DFT results

[MEAM (force field)] Cr3Co (Pm-3n), -0.8% uniaxial strain along [001]: atomic volume = 12 Å3/atom